First-principles data

* rhombohedral Sn₃GeSi₆ [R3m], +2.25% shear strain between [0001] and [11-20]: optB88-vdW calculated band gap 0.00 eV
* cubic RhAsSe [P2₁3], -1.5% biaxial strain in the (111) plane: r²SCAN static relative permittivity 22.2
* InAu2Sb [Pm], -1.5% uniaxial strain along [010]: r2SCAN+SOC cell volume per atom 21.8 Å^3/atom
* orthorhombic MgZnO₂ [Pmmn], -1.5% biaxial strain in the (100) plane: r²SCAN distance from oxygen to the furthest atom in its first coordination sphere 2.148 angstrom, lattice strain perpendicular to the (100) planes 1.012 %
* monoclinic HgN₂ [C2/m]: PBEsol+U cell volume per atom 25.0 Å^3/atom
* TaGaAs [P4/nmm]: mBEEF calculated band gap 0.00 eV
* tetragonal LaRhIn₅ [P4/mmm]: SevenNet-l3i5 (machine-learned potential) cell volume per atom 24.7 Å^3/atom
* orthorhombic Sc₃Zr [Cmmm]: PET-OMat-S (machine-learned potential) Voigt–Reuss–Hill shear modulus 24.04 GPa, aggregate Young's modulus Y (VRH) 63.45 GPa, Poisson's ratio νH in the Hill approximation 0.320, isotropic aggregate VP 4.817 km s⁻¹, S-wave velocity of the polycrystalline material 2.478 km s⁻¹, Debye temperature from elastic constants 286.5 K
* TiO₂(B), +1% uniaxial strain along [001]: r²SCAN calculated minimum direct band gap 3.399 eV; vs experiment: unstrained TiO2 (anatase, I41/amd): smallest direct gap 3.5 eV
* L10 VIr [P4/mmm]: LDA wavenumber of the lowest-lying optical phonon at the Brillouin zone centre (negative if imaginary) 181.2 1/cm
* Mn4Fe2GeSi [P-4m2], at 8 GPa: AM05 (remark: doubtful) total magnetic moment per atom 0.51 μ_B/atom
* hexagonal Pr₂Cu₂GeSn [P-6m2]: GGA-PBEsol total magnetic moment per atom 0.70 μ_B/atom
* MgZnSb2O7 [C2]: GGA-PBEsol CBM effective mass 0.30 m_0
* tetragonal RuNiRh [I4mm]: SevenNet-0 (machine-learned potential) bulk modulus K 248 GPa
* monoclinic Ba₂N₂Br [C2/c], -2.4% uniaxial strain along [100]: r2SCAN+SOC electronic DOS in a window of about ±0.2 eV centered on the Fermi energy 0.446 states/eV per atom
* rhombohedral Nb₃Mo₃AlSn [R3]: r²SCAN (remark: doubtful) phonon resistivity ρph perpendicular to c at T = 300 K 187.8 μΩ cm, ρph(300 K) along c 145.7 μΩ cm, e-ph coupling constant 0.581, electron mean free path (EMFP) at 300 K 2.478 nm
* orthorhombic Zr₄CN [Cmmm], +1% biaxial strain in the (010) plane: r²SCAN distance from zirconium to the furthest atom in its first coordination sphere 2.317 angstrom, lattice strain perpendicular to the (010) planes -0.610 %
* RbIn4I5 [I4/m], +2.25% biaxial strain in the (001) plane, other dimensions held: PBE0+SOC (remark: without LO-TO splitting) highest phonon wavenumber at q = 0 (without LO–TO splitting) 98 1/cm
* cubic ScRhCuZn [F-43m]: PET-OMAD-S (machine-learned potential) Voigt–Reuss–Hill shear modulus 19.39 GPa, aggregate Young's modulus Y (VRH) 55.48 GPa, single-crystal elastic constant C11 133.8 GPa, single-crystal elastic constant C12 132.0 GPa, single-crystal elastic constant C44 60.34 GPa, Poisson's ratio νH in the Hill approximation 0.430
* rhombohedral InGa₅Al₂P₈ [R3m]: HLE16 harmonic mean of the directional hole effective masses 0.467 m_0
* monoclinic PbSn₂ZnS₄ [Cm]: LDA formation energy -0.59 eV/atom
* In3AlAs2Sb2 [P3m1], -1% uniaxial strain along [0001]: HSEsol cell volume per atom 29.1 Å^3/atom
* orthorhombic SrCaNi₂C₂ [Fmmm]: r²SCAN calculated band gap 0.00 eV
* orthorhombic Hf₄PdAg [Cmmm]: GGA-PBEsol formation energy -0.32 eV/atom
* MoCo [P4/mmm], -1% biaxial strain in the (001) plane: r²SCAN cell volume per atom 12.5 Å^3/atom
* rhombohedral Sn₂Ge₃SSe₄ [R3m]: HISS (remark: doubtful: it relaxed to a cell whose proportions differ from the given one's by over 8%) cell volume per atom 25.0 Å^3/atom
* tetragonal VHfCN [I4₁md]: LDA electronic DOS in a window of about ±0.2 eV centered on the Fermi energy 0.545 states/eV per atom
* TaNbTiSi6 [P2]: GGA-PBEsol (remark: without LO-TO splitting) highest phonon wavenumber at q = 0 (without LO–TO splitting) 412 1/cm
* hexagonal WV₃S₈ [P-6m2], on the lattice of WMo3S8: HSE06+D3(BJ) (remark: without LO-TO splitting) highest phonon wavenumber at q = 0 (without LO–TO splitting) 490 1/cm
* Ca3NbVO8 [Cm]: GGA-PBEsol (remark: doubtful: the cell and its end members may not have kept one structure) formation energy referenced to the C2/m phases of Ca₃V₂O₈ and Ca₃Nb₂O₈ 11.49 meV/atom
* BaAgCuAs2 [I-4m2], on the lattice of BaMgCuAs2: HSE06 (remark: doubtful: it relaxed to a cell whose proportions differ from the given one's by over 8%) electronic DOS in a window of about ±0.2 eV centered on the Fermi energy 0.398 states/eV per atom
* trigonal In₂GaAsSb₂ [P3m1]: GGA-PBEsol (remark: without LO-TO splitting) highest phonon wavenumber at q = 0 (without LO–TO splitting) 212 1/cm